Task: estimate the r2SCAN+rVV10 result for a fluorine interstitial (F_i) in CdI2-type hafnium(IV) sulfide.
Answer: nearest-neighbor F-Hf distance (charge state +1) 2.08 Å and nearest-neighbor F-Hf distance (charge state -1) 2.16 Å

Q: What does r2SCAN give for fluorine substituting for oxygen (F_O) in t-hafnium(IV) oxide (remark: this charge state isn't settled)?
A: The nearest-neighbor F-Hf distance (charge state -3) is 2.16 Å and the off-center displacement of F (charge state -3) is 1.62 Å.

Task: estimate the HSE06 result for fluorine substituting for oxygen (F_O) in hafnium zirconate (#65) (Wyckoff site 4g with 1 Hf and 2 Zr neighbors at an average distance of 2.10 Å).
Answer: nearest-neighbor F-Hf distance (charge state 0) 2.21 Å, off-center displacement of F (charge state 0) 0.05 Å, nearest-neighbor F-Hf distance (charge state -1) 2.17 Å and off-center displacement of F (charge state -1) 0.47 Å